DFT results

compound, space group, theory, result
ScFePtGa7, I4mm, r2SCAN, root-mean-square Fermi speed ⟨v_F²⟩^(1/2) 4.07 10⁵ m/s
AcTe3S, P4/nmm, r²SCAN+rVV10, ρ 6.82 g/cm³; energy above the lowest-energy combination of other phases 36 meV per atom; cohesive energy (E_coh) 4.07 eV/atom; DOS at the Fermi level 0.30 per eV per atom